DFT results

Within r2SCAN+SOC, ScTaC2 (space group R-3m) (in the unit cell of YTaC2) is found to have a density of states within about 0.2 eV of the Fermi energy of 0.134 states/eV per atom. LuCoC2 (space group Amm2) (shear strain of +1.5% between the [001] and [010] directions) was studied in r2SCAN+SOC, where its density of states within about 0.2 eV of the Fermi energy equals 0.360 states/eV per atom, its elastic strain energy equals 1.188 meV per atom and its shear stress τ equals 2.264 GPa. Within mBEEF, PtZn2In (space group I-4m2) (in the unit cell of PtAu2In) is found to have a density of states within about 0.2 eV of the Fermi energy of 0.258 states/eV per atom and a ⟨vF⟩ of 9.013 10⁵ m/s. Within r²SCAN, Zr2AlC (space group R-3m) is found to have a density of states within about 0.2 eV of the Fermi energy of 0.294 states/eV per atom, a ⟨vF⟩ of 5.482 10⁵ m/s, a direction-averaged Drude plasma frequency of 3.996 eV, an intraband plasma energy for polarisation parallel to the basal plane of 4.624 eV, an intraband plasma energy for polarisation parallel to the c axis of 2.268 eV and a ρ0λ averaged over transport directions of 18.96 10⁻¹⁶ Ω m². Nb2MoS5Se (space group Cm) was studied in LDA, where its density of states within about 0.2 eV of the Fermi energy equals 0.361 states/eV per atom. Within r2SCAN+SOC, CaPd3B (space group P4mm) is found to have a density of states within about 0.2 eV of the Fermi energy of 0.343 states/eV per atom. Within MS-PBEl, Mg3Ir2RhIn3 (space group P-62m) is found to have a density of states within about 0.2 eV of the Fermi energy of 0.458 states/eV per atom. Within optB88-vdW, La2ScZrP4 (space group P2/m) (in the unit cell of Y2ScZrP4) is found to have a density of states within about 0.2 eV of the Fermi energy of 0.227 states/eV per atom. TiMoNiAl (space group F-43m) was studied in LDA, where its density of states within about 0.2 eV of the Fermi energy equals 1.211 states/eV per atom and its ⟨vF⟩ equals 2.187 10⁵ m/s. CaPd2Ag4 (space group I4/mmm) was studied in r2SCAN+SOC, where its density of states within about 0.2 eV of the Fermi energy equals 0.299 states/eV per atom. Ta5MoSi2 (space group P-4m2) was studied in r2SCAN+SOC, where its density of states within about 0.2 eV of the Fermi energy equals 0.830 states/eV per atom. Within r²SCAN, HfPdAgAl (space group F-43m) (at 5 GPa) is found to have a density of states within about 0.2 eV of the Fermi energy of 0.357 states/eV per atom and a ⟨vF⟩ of 5.535 10⁵ m/s. Within HSE06, VW3 (space group Fm-3m) is found to have a density of states within about 0.2 eV of the Fermi energy of 0.324 states/eV per atom and a ⟨vF⟩ of 8.526 10⁵ m/s. Within LDA+SOC, Fe5Ni (space group P4/mmm) (remark: not the ground state) is found to have a density of states within about 0.2 eV of the Fermi energy of 1.046 states/eV per atom, a maximum site-projected spin moment of 2.337 Bohr magnetons and a largest single-atom μ_orb (magnitude) of 0.063 Bohr magnetons. Within MS1, YWB4 (space group P6/mmm) is found to have a density of states within about 0.2 eV of the Fermi energy of 0.265 states/eV per atom. Cr3N2 (space group R-3m) (in the unit cell of Mo3N2) was studied in r²SCAN, where its density of states within about 0.2 eV of the Fermi energy equals 1.021 states/eV per atom.